First-principles data

Crystal; Functional; Stark-induced change in the band gap [meV]
F/Ge1Si1/H stack at +0.5% strain and 1.5e13 e⁻/cm²; LDA (rigid bands); 26